DFT results

Within r²SCAN+rVV10, tetragonal CaAg<sub>2</sub>F<sub>12</sub> in P-4m2, no. 115 (remark: has imaginary modes) is found to have a wavenumber of the most imaginary phonon mode of -37 cm-1, a max. phonon frequency of 681 cm-1 and a maximum longitudinal phonon frequency at the Gamma point of 681 cm-1. Within r²SCAN+rVV10, CaGa2Te4 in I-4 (remark: has imaginary modes) is found to have a wavenumber of the most imaginary phonon mode of -27 cm-1, a max. phonon frequency of 238 cm-1 and a maximum longitudinal phonon frequency at the Gamma point of 238 cm-1.